First-principles data

[DFT (r2SCAN)] ScHfZr2 (Pnma, no. 62), titanium on the zirconium site (TiZr) (site 2 of 2), 1 of 16 replaced: substitution energy E_sub = 0.24 eV
[hybrid DFT (HSE06)] In2Ga5P6As (P1), Al substituting for In (next to 2 As and 2 P), 1 in 4: substitution energy E_sub = -0.85 eV
[hybrid DFT (HSE06)] AgTl2AsSe4 (P1), Hg substituting for Ag, 1 in 4: substitution energy E_sub = 1.06 eV
[MACE-MPA-0 (machine-learned potential)] La2MnIr3 (R-3m, no. 166), platinum on the iridium site (PtIr), 1 of 12 replaced: substitution energy E_sub = -0.47 eV
[DFT (r2SCAN)] Ba2YOsO6 (Fm-3m), Hf substituting for Y, 1 in 4 (remark: not the ground state; doubtful): substitution energy E_sub = -0.04 eV
[hybrid DFT (HSE06)] Hf2S (dihafnium sulfide) (P63/mmc, no. 194), indium on the hafnium site (InHf), 1 of 16 replaced (remark: doubtful: it includes the strain energy of another functional's geometry): substitution energy E_sub = 1.24 eV
[DFT-PBEsol] Sc4SiTe3 (I4/mmm), Ni substituting for Si, 1 in 4: substitution energy E_sub = 1.49 eV
[DFT-PBEsol] Mg5Pd4Ni (P4/mmm, no. 123), iron on the palladium site (FePd) (next to 8 Mg, 1 Ni and 5 Pd), 1 of 16 replaced: substitution energy E_sub = 2.58 eV
[DFT (r2SCAN)] wolframite-type magnesium molybdate, vanadium on the molybdenum site, 1 of 4 replaced: substitution energy E_sub = 1.27 eV
[DFT-PBEsol] HgGa2Po4 (I-42m), Zn substituting for Ga, 1 in 10: substitution energy E_sub = 0.30 eV
[DFT (r2SCAN)] MoRu4Ni3 (Pmm2), Co substituting for Ru (next to 4 Mo, 4 Ni and 4 Ru), 1 in 16: substitution energy E_sub = 0.40 eV
[DFT-PBEsol] La7In (Fm-3m, no. 225), gallium on the indium site (GaIn), 1 of 4 replaced: substitution energy E_sub = 0.27 eV